Calculated properties

Formula  Case  Functional  Remark  Result
gaseous Cr(OH)  name: hydroxochromium  ωB97M-V//ωB97X-D3(BJ)  not checked against measurements  vertical ionization energy 7.59 eV; adiabatic ionization potential 7.49 eV; vertical first electron affinity 0.72 eV; adiabatic electron affinity Eea 0.75 eV; anion VDE 0.78 eV
monoclinic zirconium oxide  C(O)-C(O) associate, defect charge +4, O site with CN = 3, C1 point symmetry  HSE06 at r2SCAN's lattice  -  d(C–C) at the defect 1.338 Å
gas-phase DEA pathway of (CF3)2CHOH with CF3CHCF3⁻ as the ionic fragment and OH as the neutral fragment  parent molecule: hexafluoroisopropanol  CCSD(T)//ωB97X-D3(BJ)  not checked against measurements  thermodynamic threshold (T = 0 K) 1.52 eV
gas-phase ion-pair formation e⁻ + BMe2(NCO) → BMe2⁺ + NCO⁻ + e⁻  -  ωB97M-V//ωB97X-D3(BJ)  not checked against measurements  thermodynamic threshold (T = 0 K) 8.28 eV
layered hexagonal phase of AlN with a gadolinium cation fraction of 8.33%, constrained to stay flat  on a wurtzite-phase (0001) template at -1% epitaxial strain, single quasirandom Al44Gd4N48 supercell  DFT (LDA)  not checked against measurements  energy relative to the wz film 472.1 meV per formula unit
a shorted capacitor of tetragonal (P4mm) KNbO3 (001) between Pd(001) electrodes  17 cation planes thick, ending in KO, fcc Pd strained to fit the film, abrupt single-domain model  RPBE on r2SCAN+rVV10 geometries  not checked against measurements  out-of-plane electric field Ez inside the film (negative if antiparallel to P) -2.2 MV/cm
subsurface hydrogen occupying an interstitial position in Si-terminated NiSi2(111)  adsorbate density 9.8 H nm⁻² (5/cell), lowest-energy subsurface position of the weakest-bound atom for depths down to 2.58 Å, remaining adsorbates on the surface  r2SCAN+rVV10 on rescaled rev-vdW-DF2 geometries  the same calculation in rev-vdW-DF2 missed its lab check on pure metals  energy difference ΔE with respect to H at the surface adsorption site 1.21 eV
reaction Rh(C2H4)2(Cp)* → Rh(cyclo[CCHCHCHCH])(C2H4)2* + H* on Rh(111) precovered with 12.7 H per nm²  periodic surface cell of 1.57 square nanometres  harmonic transition-state theory on rev-vdW-DF2  this method missed its lab check on clean surfaces' barriers; any barrier to entering the layer is left out; may be too fast, as any rise to the separated fragments isn't counted  log₁₀ of the reaction probability per gas-surface collision at 300 °C, without blocking by the layer 0.0
anatase-phase TiO2 with 1 Ti replaced by Ga and 1 O replaced by Cl in a cell of 16 formula units  most favorable arrangement found, P1 symmetry, no external stress  r2SCAN+rVV10  not checked against measurements  average bond length at the Ti sites 1.944 Å; shortest nearest-neighbour bond length at Ti sites 1.789 Å; effective coordination number of Ti 5.8; maximum displacement of titanium atoms from their ideal sites 0.27 Å; average bond length at the Ga sites 1.896 Å; shortest nearest-neighbour bond length at Ga sites 1.799 Å
zircon (ZrSiO4)  Mg(Zr) center  DFT-r2SCAN  this charge state isn't settled  Bader charge of the Mg atom in charge state +1 1.78 e
atomic H adsorbed on hydroxylated wurtzite ZnO(10-10), with 3.0 terminal OH, 3.0 bridging OH and 3.0 H2O per nm²  coverage of 0.75 nm⁻²  RPBE-D3//r2SCAN+rVV10  not checked against measurements; a self-trapped state could be lower; the gap nearly closes, so it's sensitive to the cell and method  ΔE_ads (negative means binding) -2.19 eV; E_ads (vs. ½ H2) 0.10 eV
polar Pca2₁ phase of HfO2 with 6.25 cat.% Sc and F on 3.12% of anion sites  mechanically free, single Hf30Sc2O62F2 SQS, monodomain, long axis as 1, polarization as 3, sign of P taken from the fluorite reference  DFT-PBEsol  not checked against measurements  piezoelectric tensor component e33 -1.25 C/m²; piezoelectric tensor component e31 -1.53 C/m²; piezoelectric tensor component e32 -1.39 C/m²; piezoelectric tensor component e15 -0.25 C/m²; piezoelectric tensor component e24 0.61 C/m²